Simulation summary

According to r2SCAN, Rh2Ni3Fe3 [Pmmm, orthorhombic] has a lightness in the CIE L*a*b* color space of 84, an a* (CIELAB colour) of -1, a CIELAB b* of 2 and a chroma in the CIE L*a*b* colour space of 2.